First-principles data

| Crystal | Symmetry | Functional | Result |
|---|---|---|---|
| rubidium tin trichloride (RbSnCl3) | Pnma | HSE06 | calculated smallest direct gap 1.98 eV |
| RbLiHgCl4 | I-4 | HSEsol | formation energy from the elements -1.48 eV/atom |